Calculated properties

With harmonic transition-state theory on rev-vdW-DF2, we obtain for the dissociation HCHO* → CH₂* + O* on the Mo(110) surface precovered with 1.1 toluene molecules per nm² (1.75 nm² cell) (remark: this method missed its lab check on clean surfaces' barriers; any barrier to entering the layer is left out) a log10 of the reactive sticking probability at 300 °C, assuming no blocking by the layer of 0.0. With LAK on r²SCAN geometries, we obtain for a Zn atom (bonded to 4 O; 3.64 Å from the defect) at interstitial H (charge -1; as a hydroxyl; nearest metals Ga at 2.5 Å, Zn at 2.5 Å, In at 3.0 Å, In at 3.0 Å and Ga at 3.0 Å) in non-crystalline In–Ga–Zn oxide with [In]:[Ga]:[Zn] = 1:3:6 (remark: such values missed their lab check; a learned potential made the glass; it may ionize in a larger cell; metals trap two of the electrons, and in HSE06 such forms are almost never as stable as charge +1; the sign means little, as η is near 1) a ⁶⁷Zn NQCC (C_Q) of -12.6 MHz.